* Co2Cu3Al (Fd-3m): GGA-PBE calculated gap between filled and empty bands at the mesh's k-points, which can be wider than the band gap (0 if under 0.1 eV) 0.00 eV
* Sr2Cu2VO5 (Immm): r²SCAN calculated gap between filled and empty bands at the mesh's k-points, which can be wider than the band gap (0 if under 0.1 eV) 0.00 eV
* calcium vanadium oxide (CaV4O7) (C2/c): PBE+U calculated gap between filled and empty bands at the mesh's k-points, which can be wider than the band gap (0 if under 0.1 eV) 1.40 eV
* Fe3AlB6O15 (R3): PBE+U calculated gap between filled and empty bands at the mesh's k-points, which can be wider than the band gap (0 if under 0.1 eV) 2.52 eV
* V6Al16Pb7 intermetallic (Fm-3m): GGA-PBE calculated gap between filled and empty bands at the mesh's k-points, which can be wider than the band gap (0 if under 0.1 eV) 0.00 eV
* Sm2Mn10Ir intermetallic (I4/mmm): GGA-PBE (remark: 4f levels left out) calculated gap between filled and empty bands at the mesh's k-points, which can be wider than the band gap (0 if under 0.1 eV) 0.00 eV
* zinc vanadium oxide (Zn2VO4) (Imma): PBE+U calculated gap between filled and empty bands at the mesh's k-points, which can be wider than the band gap (0 if under 0.1 eV) 1.84 eV
* scandium chromium vanadium oxide (ScCrV2O8) (C2/m): r²SCAN calculated gap between filled and empty bands at the mesh's k-points, which can be wider than the band gap (0 if under 0.1 eV) 2.15 eV
* KFe2F6 (C2/c): PBE+U calculated gap between filled and empty bands at the mesh's k-points, which can be wider than the band gap (0 if under 0.1 eV) 1.73 eV
* cesium vanadium iron fluoride (Cs2VFeF8) (P2/c): PBE+U calculated gap between filled and empty bands at the mesh's k-points, which can be wider than the band gap (0 if under 0.1 eV) 1.90 eV
* Ag2CoSi2O6 (Fdd2): PBE+U calculated gap between filled and empty bands at the mesh's k-points, which can be wider than the band gap (0 if under 0.1 eV) 1.60 eV
* Ba5Eu2Pd13 intermetallic (P-3m1): PBE+U calculated gap between filled and empty bands at the mesh's k-points, which can be wider than the band gap (0 if under 0.1 eV) 0.00 eV